Calculations on tetragonal In$_2$AlAs$_3$ [I$\bar{4}$m2] with PBEsol yield a theoretical band gap of 0.0 eV.
With revPBE, we obtain for cubic SnSi [F$\bar{4}$3m] a theoretical band gap of 0.3 eV.
With HSE06@PBE, we obtain for the defect stannite ZnGa$_2$S$_4$(101) surface (film thickness 9.3 Å) a theoretical band gap of 3.2 eV.
Calculations on a film, in (10$\bar{1}$0) orientation, of ZnO (thickness ≈ 11 Å, Mg substituted for the outermost Zn) with PBE yield a theoretical band gap of 1.2 eV.